Simulation summary

Crystal; Symmetry; Functional; E_g (HSE06) [eV]
trigonal Sn2I; P-3m1; HSE06; 0.08
tetragonal AgRaTeF; P4/nmm; HSE06; 2.21